DFT results

Calculations on V substituting for Zr in amorphous Zr₄₁Si₁₁N₄₈ (mean of the per-site values) with r²SCAN (remark: not checked against measurements; a learned potential made the glass; sites were chosen for an easy hop of the host's atom) yield an impurity–vacancy binding energy with a neighboring V_Zr (positive values mean attraction) of -0.20 eV, a migration barrier into a neighboring Zr vacancy of 1.51 eV and a Q − Q_self for the vacancy hop, with Zr as the self-diffusing atom (barrier difference less binding) of -0.26 eV.
With RPBE on r2SCAN geometries, we obtain for Re_Zr in a-ZrB₂ (mean of the per-site values) (remark: not checked against measurements; a learned potential made the glass; sites were chosen for an easy hop of the host's atom) an impurity–vacancy binding energy with a neighboring V_Zr (positive values mean attraction) of 0.11 eV.
Calculations on In_Zr in a-Cu₅₀Zr₅₀ (mean of the per-site values) with PBEsol on r2SCAN geometries (remark: not checked against measurements; a learned potential made the glass; only 1 site gave a value; sites were chosen for an easy hop of the host's atom) yield an impurity–vacancy binding energy with a neighboring V_Zr (positive values mean attraction) of -0.06 eV and a migration barrier into a neighboring Zr vacancy of 0.46 eV.
Calculations on Zn on Zr's site in amorphous Zr41Si11N48 (mean over sites) with r²SCAN (remark: not checked against measurements; a learned potential made the glass; some hops don't start from their lowest state; some hops differ from the host atom's; only 2 sites gave a value; sites were chosen for an easy hop of the host's atom) yield an impurity–vacancy binding energy with a neighboring V_Zr (positive values mean attraction) of -0.70 eV.